DFT results

gas-phase protolysis Ir(C2H4)2Cp + HCl → Ir(C2H4)2Cl + CpH; r2SCAN-D4 on a saddle from the learned potential OrbMol-v2 (remark: not checked against measurements; DFT didn't confirm this saddle); singlet TS electronic energy with respect to the isolated reactants: 74.6 kJ/mol
B_i at the (113) twin boundary in TiSi<sub>2</sub> (C54), solute loading 1.4 atoms nm⁻², a the shortest axis, c the longest; RPBE (remark: not checked against measurements); segregation energy at the most favourable site relative to the corresponding bulk TiSi<sub>2</sub> site, negative if bound: -0.72 eV
near-interface trivalent germanium (two Ge back bonds, one O back bond), Al<sub>2</sub>O<sub>3</sub> on Ge(001), 0.3 Å into the Ge from interface 2, the lower (001) face of Ge against Al2O3, total charge +1, reaction: among the atoms of Ge-H + H in a bond of the channel, a step that breaks Ge-H, Ge-H, Ge-H and O-Al and forms Ge-H, Ge-Ge and O-H; hybrid DFT (HSE06) (remark: one path at one site in one model; a more direct path may be much lower; not checked against measurements); E(TS) w.r.t. isolated neutral DB + gas-phase H<sub>2</sub> + hole at E<sub>VBM</sub>(Ge): 0.99 eV
the gas-phase dissociative ionization e⁻ + ZrClBr3 → ZrClBr2⁺ + Br + 2 e⁻; PBE0-D3(BJ)//ωB97X-D3(BJ) (remark: not checked against measurements); thermochemical threshold at 0 K: 11.88 eV
isolated system of one neutral yttrium atom and one neutral barium atom, most stable electronic state found within the spin-unrestricted approach; scalar-relativistic PBE0 (remark: unlike r2SCAN's); difference between the numbers of majority- and minority-spin electrons at 0.7 Å: 1; difference between the numbers of majority- and minority-spin electrons at 1.5 Å: 3; difference between the numbers of majority- and minority-spin electrons at 2.2 Å: 1
Ge (Fd-3m) with In on 0.463% of the Ge sites (2.0×10²⁰ cm⁻³), periodic array of neutral dopants, at the undoped r2SCAN lattice; DFT (r2SCAN) (remark: not checked against measurements); theoretical lattice-strain contribution to the doping-induced band gap change: -0.007 eV
*CH<sub>3</sub>CH<sub>2</sub>NHCH<sub>3</sub> → *CH<sub>3</sub>CHNHCH<sub>3</sub> + *H over Ir(111); optB88-vdW//rev-vdW-DF2 (remark: the same calculation in rev-vdW-DF2 missed its lab check); activation energy from the adsorbed reactant: 0.82 eV; transition-state level on the energy profile, with the gas-phase reactant as zero: -0.79 eV
diamond cubic Si (space group Fd-3m, No. 227), Ru<sub>i</sub>; DD-RSH-CAM; shortest Ru–Si bond length, q = +1: 2.41 Å; shortest Ru–Si bond length, q = 0: 2.41 Å
the aqueous cleavage of the Si-O bond of SiF3-OSiH3 (a cluster model of SiO2) by NH2O⁻, 3 further explicit waters, etchant at 1 mol/L, associative path; DLPNO-CCSD(T)/CBS//B3LYP-D4 plus ωB97M-V/SMD solvation (remark: this method missed its lab check; no saddle was found, so a constrained structure stands in for it; in ωB97M-V/SMD it lies below a neighboring minimum, so is no barrier from that side); ΔG<sub>TS1</sub> referenced to the separate reactants (Si–N bond making and H transfer, T = 25 °C): 36.2 kJ/mol
MFM capacitor at 0 V (ferroelectric: tetragonal P4mm KNbO<sub>3</sub> (001), both electrodes: Al (001)), 17 cation planes thick, ending in NbO2, fcc Al strained to fit the film, abrupt single-domain model, planes counted from the interface that the polarization points away from; r2SCAN+rVV10 (remark: not checked against measurements); cation ⟨q<sub>Bader</sub>⟩ in cation layer 7: 2.84 e; cation ⟨q<sub>Bader</sub>⟩ in cation layer 8: 0.83 e; cation ⟨q<sub>Bader</sub>⟩ in cation layer 9: 2.84 e; cation ⟨q<sub>Bader</sub>⟩ in cation layer 10: 0.83 e; cation ⟨q<sub>Bader</sub>⟩ in cation layer 11: 2.84 e; cation ⟨q<sub>Bader</sub>⟩ in cation layer 12: 0.83 e
Mo (space group Im-3m, No. 229), Ta substituting for Mo at the unstable stacking fault for 1/2[11-1] slip on (112); RPBE on r2SCAN geometries (remark: not checked against measurements); segregation energy at the site closest to the fault plane (negative = bound): 0.095 eV; E<sub>seg</sub> at the most stable site near the fault, negative for binding: 0.054 eV
tetragonal (P42/nmc) HfO<sub>2</sub>:Sc with Sc at a cation-site fraction of 6.25% and compensating V_O at an O-site fraction of 1.56%, ε<sub>xx</sub> = ε<sub>yy</sub> = +1% referred to the polar phase's (111) plane, this phase's own lowest-energy orientation, one SQS realization, Hf<sub>30</sub>Sc<sub>2</sub>O<sub>63</sub>; r2SCAN+rVV10 (remark: the tetragonal cell is distorted, and is tetragonal only on average); mean q<sub>B</sub>(Sc): 2.11 e; mean q<sub>B</sub>(Hf): 2.73 e; mean q<sub>B</sub>(O): -1.37 e
single Ru-for-Co substitution 0.7 Å under the terminating Si plane of CoSi<sub>2</sub>(111); rev-vdW-DF2; h_Ru above the clean-surface top atomic plane: -0.48 Å; Δr(Ru) relative to the lattice site: 0.21 Å; nearest-neighbor Ru–Si distance: 2.39 Å; partial charge on Ru from Bader analysis: -1.25 e; maximal displacement magnitude among host atoms: 0.17 Å
an isolated pair of neutral Li and Be atoms, lowest electronic state found, spin-unrestricted; scalar-relativistic MP2 (remark: unlike r2SCAN's); difference between the numbers of majority- and minority-spin electrons at 0.25 Å: 1
the reaction cyclo[CH(O)CHCHCHCH]* → (Cp)* + O* on Ru(0001); r2SCAN+rVV10//rev-vdW-DF2 (remark: the same calculation in rev-vdW-DF2 missed its lab check); activation energy from the adsorbed reactant: 0.25 eV
amorphous-phase Si<sub>3</sub>N<sub>4</sub>, reaction Si-N + H2S → Si-SH + H-N of one molecule with one Si-N bond, one bond chosen for a low-lying TS, d(Si–N) = 1.82 Å, ∠Si–N–Si = 90° and 134° from this bond, 4 N on the attacked Si, 3 Si on the leaving N; r2SCAN on r2SCAN+rVV10 geometries (remark: not checked against measurements; a learned potential made the glass; other bonds change too; the molecule is no longer intact at the start); reactant complex energy with respect to the isolated molecule and the empty glass: 3.31 eV
cyclic adsorbate CH(SiH<sub>3</sub>)CHCHCHCH on the Si termination of TiSi(210) (lattice constants a > c > b); r2SCAN+rVV10//rev-vdW-DF2 (remark: the same calculation in rev-vdW-DF2 missed its lab check on binding energies); ΔG<sub>ads</sub> (harmonic approximation, 200 °C, 10 Pa): -0.36 eV; ΔG<sub>ads</sub> (harmonic approximation, 300 °C, 10 Pa): -0.07 eV; ΔG<sub>ads</sub> (harmonic approximation, 400 °C, 10 Pa): 0.22 eV
a-InGaZnO<sub>4</sub> (cooling rate 3 K/ps), Ga atom (bonded to 4 O; 2.45 Å from the defect) at interstitial H (charge -1; as a hydroxyl; nearest metals Ga at 2.4 Å, Ga at 2.5 Å, Zn at 2.5 Å, Ga at 2.8 Å and In at 2.8 Å); DFT (r2SCAN) (remark: not checked against measurements; a learned potential made the glass; the structure isn't a minimum in HSE06; metals trap two of the electrons, and in HSE06 such forms are almost never as stable as charge +1; includes a lasting rearrangement of the glass; without the cell's charged background, about 0.2 eV higher per unit of positive charge; with the core hole its sign may differ); initial-state Ga 1s core-level shift (CLS) from the mean Ga binding energy in the defect-free film: -0.09 eV; initial-state Ga 1s core-level binding energy shift relative to the same atom in the defect-free structure: -0.31 eV
an isolated pair of neutral Mn and Cu atoms, lowest electronic state found, spin-unrestricted; scalar-relativistic r2SCAN; difference between the numbers of majority- and minority-spin electrons at 2.2 Å: 6
gaseous Ru(cod)(CO)⁺, doublet, cation of: carbonyl(1,5-cyclooctadiene)ruthenium; ωB97X-D3(BJ); Hirshfeld partial charge on ruthenium: 0.51 e; Hirshfeld charge on the 1,5-cyclooctadiene ligand: 0.41 e; Hirshfeld charge of the carbonyl ligand: 0.08 e; Hirshfeld ρ<sub>s</sub>(Ru): 0.98; Hirshfeld spin population on the 1,5-cyclooctadiene ligand: 0.02; sum of Hirshfeld spin populations on C and O of the carbonyl ligand: -0.01
bare TiN(100), reaction SiMe2(tBu)(NMe2) → C8H20NSi* + H* (by C-H scission, with the H going to the surface's N; SiMe2(tBu)(NMe2) = (tert-butyl)(dimethylamino)dimethylsilane), 1.16 nm² cell; RPBE//r2SCAN+rVV10 (remark: r2SCAN+rVV10 missed its lab check on barriers); energy barrier with respect to the adsorbed state: 1.29 eV; apparent activation energy relative to the separated reactants: 2.11 eV
gaseous PF2, name: phosphorus difluoride; ωB97M-V//ωB97X-D3(BJ) (remark: not checked against measurements); vertical ionization energy: 8.98 eV; adiabatic ionisation energy: 8.73 eV; vertical electron affinity: 0.52 eV; adiabatic EA: 0.76 eV; VDE (anion): 0.99 eV
gaseous CH3, 10 Pa in a N<sub>2</sub> background of 100 Pa; unimolecular rate theory on ωB97M(2)//PBE0-D3(BJ) (remark: the same calculation in ωB97M-V missed its lab check on main-group rates); log10 of the upper limit to the total single-step unimolecular decomposition rate in s⁻¹ at 100 °C: -52.4; log10 of the upper limit to the total single-step unimolecular decomposition rate in s⁻¹ at 200 °C: -39.0; log10 of the upper limit to the total single-step unimolecular decomposition rate in s⁻¹ at 300 °C: -30.3; log10 of the upper limit to the total single-step unimolecular decomposition rate in s⁻¹ at 400 °C: -24.1
gaseous Ru(CO)4(CNMe), name: tetracarbonyl(methyl isocyanide)ruthenium; ωB97M-V//ωB97X-D3(BJ) (remark: not checked against measurements); vertical ionization energy: 7.65 eV; adiabatic ionisation energy: 6.64 eV; electron affinity (adiabatic, anion in loosely held pieces): 0.54 eV; VDE of the anionic complex of weakly interacting fragments: 2.71 eV
AsNb (space group I4<sub>1</sub>md, No. 109), freestanding [110]-oriented nanowire, 0.43 nm in diameter,, Nb<sub>2</sub>As<sub>2</sub> per period, 4 atoms in total; DFT (r2SCAN) (remark: magnetic here, unlike the bulk, perhaps spuriously); Fermi-level DOS per atom: 0.259 states/(eV atom)
gaseous GaMe3(NH3), name: amminetrimethylgallium; binary-encounter-Bethe (BEB) theory on Hartree-Fock orbitals with an ωB97M-V threshold (remark: not checked against measurements); electron-impact total ionization cross section (TICS) at 10 eV: 0.393 Å²; electron-impact total ionization cross section (TICS) at 12 eV: 1.08 Å²; electron-impact total ionization cross section (TICS) at 15 eV: 2.60 Å²; electron-impact total ionization cross section (TICS) at 20 eV: 6.09 Å²; electron-impact total ionization cross section (TICS) at 30 eV: 11.0 Å²; electron-impact total ionization cross section (TICS) at 50 eV: 15.0 Å²
a shorted capacitor of polar (Pca21) Hf0.5Zr0.5O2 (001) between W(110) electrodes, 8 cation planes thick, ordered alloy, bcc W strained to fit the film, abrupt single-domain model, polarization counted from cubic fluorite, with 1/2 O removed and 1/2 N added for each outermost cation at its top interface, polarized away from the top interface; LDA on r2SCAN+rVV10 geometries (remark: not checked against measurements); change in conduction band offset at the top electrode relative to the stoichiometric interface: 0.03 eV
gas-phase dissociation GeH2(NMe3)⁺ → GeH(NMe3) + H⁺; ωB97M-V//ωB97X-D3(BJ) (remark: not checked against measurements); dissociation energy at 0 K: 9.51 eV
gas-phase reaction Al(EtCp)I2 → AlHI2 + cyclo[C(CHCH3)CHCHCHCH]; transition-state theory on ωB97M(2)//PBE0-D3(BJ) with Lindemann falloff (remark: the same calculation in ωB97M-V missed its lab check on main-group rates; the saddle lies below the separated products; a bond opens before this saddle, over an unknown barrier); upper-limit log10 k (k in s⁻¹) at 300 °C with 100 Pa of N<sub>2</sub> as bath gas: -4.5
the gas-phase reaction Hf(NMe2)3(O2CH) → Hf(NMe2)3 + O2CH; PBE0-D3(BJ) (remark: not checked against measurements; the functionals disagree widely); bond dissociation enthalpy at 298 K: 537.5 kJ/mol; reaction entropy change at 298 K, 1 bar: 178 J/(mol K)
MoCl5 adsorbed on Si-terminated Mo3Si(110); rev-vdW-DF2 (remark: this method missed its lab check); adsorption energy, with more negative values meaning stronger binding: -3.71 eV; E<sub>f</sub> [reference phases: Mo(s), HCl(g), H<sub>2</sub>(g)]: -4.38 eV
gas-phase DEA reaction VOBr<sub>2</sub> + e⁻ → VBr<sub>2</sub> + O⁻; CCSD(T)//ωB97X-D3(BJ) (remark: not checked against measurements; some of this molecule's thresholds have a large triples correction); thermochemical threshold at 0 K: 4.68 eV